Computed values

RPBE ΔSCF on r2SCAN+rVV10 geometries gives a surface Rh atom (bonded to H and 9 Rh, and to P of the adsorbate; 0.1 Å above the adsorbate-free surface's top heavy atom; one of 2 alike) beside reacted PH3 (split into HP (on Rh) and 2 × H (on Rh)) on adsorbate-free Rh(111) (θ = 1.01 nm⁻²) (remark: its lab check passed, but had no case like this; other products may be lower) a core-level Rh 3d5/2 binding energy (from the Fermi level, calibrated to one measured line) of 307.15 eV and a core-level Rh 3d5/2 binding-energy shift (relative to the substrate's own line) of -0.07 eV.